First-principles data

delafossite silver aluminum oxide [R-3m], (0001) biaxial strain, ε = -0.5% | r2SCAN meta-GGA | out-of-plane strain normal to (0001): 0.133 %
HfPdSi [P-62m] | r2SCAN meta-GGA | E_f: -0.94 eV per atom
LaAlGa2O6 [R-3] | r²SCAN+D3(BJ)-ATM (remark: without LO-TO splitting) | ω_max(Γ): 659 cm⁻¹
BaBi [P-6m2] | PET-OMAD-S (machine-learned potential) | Voigt–Reuss–Hill shear modulus: 13.95 GPa | modulus of elasticity (Hill average): 35.48 GPa | C11: 41.42 GPa | C12: 23.25 GPa | C13: 11.70 GPa | C33: 57.05 GPa
Hf3S4Se2 [Cm] | HSE06+D3(BJ) | computed bandgap: 1.33 eV
TiNb2Pt [P42/mmc] | PET-OMat-S (machine-learned potential) | V/N: 17.1 A^3/atom
La2Ni [I4/mcm] | DFT (PBEsol) | E_f: -0.15 eV per atom
ordered Hf0.5Ti0.5O3 [Pm] | DFT-LDA (remark: doubtful) | CBM effective mass: 3.20 m_e
Co2TiSi2 [I4/mmm] | LDA (VWN) | density of states N(E) averaged over approximately EF ± 0.2 eV: 0.559 states/eV per atom
LiYAuIn [F-43m], at the lattice parameters of LiYAuAl | HSE06 hybrid DFT | computed Eg^dir: 1.407 eV
LiVCoAl [F-43m], (001) biaxial strain, ε = -1.2% | HSE06 hybrid DFT | computed Eg^dir: 1.275 eV | E_strained − E_unstrained: 3.239 meV per atom | half-trace of the in-plane stress tensor (compression negative): -3.797 GPa
Ag2B2SSe3 [C2] | DFT (PBEsol) | E_f: -0.12 eV per atom
TiS [P63/mmc] | PBEsol+DMFT | highest long-lived on-site d-electron moment in the paramagnetic (PM) phase: 0.195 μ_B | maximum instantaneous local moment of a d shell: 1.622 μ_B | m*/m_band: 1.288
CsRbSnBrCl3I2 [C2] | WC (remark: doubtful: it includes the strain energy of another functional's geometry) | E_f: -1.35 eV per atom
Ca2La4CoNi3 [Cm] | MACE-MPA-0 (machine-learned potential) | speed of sound (shear waves, polycrystal): 1.589 km/s | elastic Debye temperature θD: 178.1 K
1T-hafnium diselenide, +2% axial strain in the [0001] direction | r²SCAN+D3(BJ) | average lateral strain: -0.087 %